## rock-salt titanium carbide, Ce<sub>Ti</sub> defect, 1 of 16 replaced
r²SCAN results
substitution energy E<sub>sub</sub>: 4.32 eV